Calculated properties

Compound	Case	Method	Remark	Electrostatic potential step change, top minus bottom vacuum [V]
WSe2 monolayer supported on a polar α-In2Se3-like In2S3 monolayer	2×2 on √3×√3 cells, rotated by 30°, the polar layer strained to fit, as the polar layer's dipole switches from away from WSe2 to toward it	HSE06-D3(BJ) on r2SCAN+rVV10 geometries	not checked against measurements	3.266
HfSe2 monolayer supported on a polar α-In2Se3-like Ga2Se3 monolayer	1×1 on 1×1 cells, the polar layer strained to fit, as the polar layer's dipole switches from away from HfSe2 to toward it	HSE06-D3(BJ) on r2SCAN+rVV10 geometries	not checked against measurements	2.656